DFT results

1. Sc$_{4}$IrPd$_{2}$ (No. 166): r2SCAN field gradient Vzz (Pd) -3.72 ×10²¹ V/m², field gradient's asymmetry (Pd) 0.00, quadrupole coupling size (Pd) 59.3 MHz, highest NQR line (Pd) 17.8 MHz
2. Sr$_{2}$Sn (No. 225): r2SCAN nearest neighbours (Sr–Sn) 3.47 Å
3. Sr$_{2}$Rh$_{3}$ZnSb$_{4}$ (No. 115), 121Sb Mössbauer spectrum: r2SCAN mean isomer shift against InSb 1.38 mm/s
4. SrNi$_{2}$In$_{3}$ (No. 63): r2SCAN interband ε2 (3 eV) 13, interband ε2 (5 eV) 7.0
5. Zr$_{2}$CuZn$_{6}$ (No. 164): r2SCAN interband ε2 (0.5 eV) 87, interband ε2 (0.75 eV) 60, interband ε2 (1 eV) 42, interband ε2 (1.25 eV) 32, interband ε2 (1.5 eV) 19, interband ε2 (2 eV) 14
6. ScV$_{3}$O$_{9}$ (No. 15): r2SCAN r2SCAN gap without the coupling 2.97 eV
7. Ca$_{4}$RhAg (No. 123): r2SCAN interband ε2 (3 eV) 4.5, interband ε2 (5 eV) 3.1
8. SrCu2P2 (I4/mmm): r2SCAN interband ε2 (3 eV) 14, interband ε2 (5 eV) 8.9